compound & space group & case & method & formation energy per atom [eV/atom] \\
\hline
ZrScTe2 & P6_3/mmc, #194 & - & DFT-r2SCAN & -1.1 \\
PdCuSr2O4 & I-42m, #121 & - & DFT-PBE & -1.7 \\
SrCrO2 & P4/mmm & - & r2SCAN+U & -2.5 \\
CdPbSe2 & Pnma, #62 & - & r2SCAN+rVV10 & -0.6 \\
Fe2Ni3SiO8 & R-3m, #166 & - & DFT-r2SCAN & -1.7 \\
FeZrAs & P-62m, #189 & - & DFT-r2SCAN & -0.8 \\
Co2MnNb & Fm-3m, #225 & - & DFT-r2SCAN & -0.2 \\
Ag5Fe3Al2S10 & Pm & - & DFT-r2SCAN & -0.6 \\
Nb9O18I10 & C2/m, #12 & - & r2SCAN+rVV10 & -2.2 \\
Au4K5Se8Br & P4/m, #83 & - & DFT-r2SCAN & -0.8 \\
LiKGeF6 & P31c, #159 & - & HSEsol & -2.9 \\
CuRuLi2As2 & P-4m2, #115 & non-spin-polarized & r2SCAN+rVV10 & -0.4 \\
SnAc3LiS7 & P6_3, #173 & - & r2SCANh & -2.0 \\
NbRbTeO6 & P312, #149 & - & r2SCAN+rVV10 & -2.0 \\
Na4LiAu3O4 & Cm & - & r2SCANh & -1.1 \\
CrRb3F7 & P4/mbm, #127 & - & r2SCAN+U & -3.0 \\
CoMnP2 & Pmn2_1, #31 & - & DFT-r2SCAN & -0.5 \\
NiKI4 & I4_1/a, #88 & - & r2SCAN+rVV10 & -0.6 \\
SnPdTi & P6_3/mmc, #194 & - & DFT-r2SCAN & -0.5 \\
Na2Ni5Co2O14 & P-3 & - & r2SCAN+rVV10 & -1.2 \\
Li2OsVO6 & Pnn2 & - & r2SCAN+U & -2.0 \\
DyLiS2 & R-3m, #166 & - & DFT-r2SCAN & -2.1 \\
Sc2BiCsSe6 & Cm, #8 & - & HSE06+D3 & -1.3 \\
RhBiTe & P2_13, #198 & - & r2SCAN+D4 & -0.4 \\